DFT results

[DD-PBE0 on r2SCAN geometries] interstitially incorporated Rh in amorphous Al2O3, Fermi energy at midgap (remark: not checked against measurements; a learned potential made the glass): charge state with the lowest formation energy = 1 e
[HSE06 on r2SCAN geometries] interstitially incorporated Na in amorphous Na2Si2O5, Fermi energy at midgap (remark: not checked against measurements; a learned potential made the glass): charge state with the lowest formation energy = 1 e
[r2SCAN] an extra Ca atom in amorphous Al2O3, Fermi level at mid-gap (remark: not checked against measurements; a learned potential made the glass): charge state with the lowest formation energy = 2 e
[DD-PBE0 on r2SCAN geometries] interstitially incorporated Mo in amorphous Nb2O5, Fermi energy at midgap (remark: not checked against measurements; a learned potential made the glass): charge state with the lowest formation energy = 6 e
[r2SCAN+rVV10 on r2SCAN geometries] an extra Li atom in densified amorphous SiO2, Fermi level at mid-gap (remark: not checked against measurements; the glass is a bond-switching model): charge state with the lowest formation energy = 1 e
[HSE06 on r2SCAN geometries] extra Ba atom in OSG (SiCOH) in which one quarter of the bridges are CH2, Fermi energy at midgap (remark: not checked against measurements; the glass is a bond-switching model): charge state with the lowest formation energy = 2 e
[HSE06 on r2SCAN geometries] Ge [Fd-3m, cubic], Sb_Ge at the 90° Shockley partial, Burgers vector 1/6⟨112⟩, line along ⟨110⟩, glide plane (111), core structure: glide set, with the double-period reconstruction, one defect per 16.1 Å of line (remark: not checked against measurements; an electronic state is unsure): equilibrium charge state q at the dislocation core for E_F = E_VBM + E_g/2 = 1 e, ground-state charge of the defect in bulk material away from the dislocation, E_F at the middle of the band gap = 1 e
[PBEsol on r2SCAN geometries] interstitially incorporated Ir in amorphous HfSiO4, Fermi energy at midgap (remark: not checked against measurements; a learned potential made the glass): charge state with the lowest formation energy = 1 e